Calculated properties

| formula | system | theory | remark | result |
|---|---|---|---|---|
| amorphous SiO2 with 4.1 OH per nm² | reaction O-H* + Ta(NtBu)(NMe2)3 → O-Ta(NtBu)(NMe2)2* + HNMe2 (Ta(NtBu)(NMe2)3 = (tert-butylimido)tris(dimethylamido)tantalum), 1.45 nm² cell | ωB97M-V//r²SCAN+rVV10 | r2SCAN+rVV10 missed its lab check on barriers; a lower path may exist; one patch of a glass that a learned potential made; the saddle may be that of another motion; the slab has a lower form | activation barrier (from the adsorbed state) 0.13 eV; transition-state energy (relative to the separated reactants) -1.25 eV |
| Si(100) 2×1 with both atoms of every dimer bearing one H | etch step (*Si)2(*SiH)SiF + HF(g) + HF(g) → (*Si)(*SiH)SiF2 + *SiH + HF(g) (HF breaking the Si-Si back bond, with a second HF as the proton's relay), cell area 1.18 nm² | rev-vdW-DF2//r²SCAN+rVV10 | r2SCAN+rVV10 missed its lab check on barriers | activation barrier (from the adsorbed state) 1.25 eV; transition-state energy (relative to the separated reactants) 0.55 eV; reverse barrier (from an intermediate) 1.56 eV |